Al1 Co8 Mo3 (space group R3m, no. 160)
functional: GGA-PBE
E_form: 0.0 eV atom⁻¹

Ba3 Ge1 O5 (space group I4/mcm, no. 140)
functional: GGA-PBE
E_form: -2.5 eV atom⁻¹

Ca1 Cd1 O4 Zn2 (space group Amm2, no. 38)
functional: GGA-PBE
E_form: -1.6 eV atom⁻¹

As6 B5 In1 (space group Cm, no. 8)
functional: GGA-PBEsol
E_form: 0.1 eV atom⁻¹

P4 Si3 (space group P31c, no. 159)
functional: GGA-PBE
remark: doubtful: it includes the strain energy of another functional's geometry
E_form: 0.0 eV atom⁻¹

Ba1 Co1 Ge2 O6 (space group C2/c, no. 15)
functional: PBE+U
E_form: -2.3 eV atom⁻¹

boron monophosphide (space group P-6m2, no. 187)
functional: GGA-PBEsol
E_form: 0.8 eV atom⁻¹
measured: BP (cubic, F-43m): formation enthalpy = -29 kcal/mol (295 K, from violet phosphorus)

Cu1 O4 Sn2 Zn1 (space group P4mm, no. 99)
functional: SevenNet-l3i5 (machine-learned potential)
E_form: -1.1 eV atom⁻¹

C7 Hf6 Ta1 (space group R-3m, no. 166)
functional: rVV10
remark: doubtful: it includes the strain energy of another functional's geometry
E_form: -0.9 eV atom⁻¹

DyCo2Ni (space group R-3m)
functional: GGA-PBE
E_form: -0.3 eV atom⁻¹

aluminum orthotantalate (space group P-4m2, no. 115)
functional: GGA-PBEsol
E_form: -2.8 eV atom⁻¹

TiNbSi4 (space group Amm2)
functional: PET-MAD-S 1.6 (machine-learned potential)
E_form: -0.5 eV atom⁻¹